First-principles data

[evGW@r²SCAN] ordered Hg0.25Zn0.75S0.5Se0.5 (#35): calculated band gap = 2.02 eV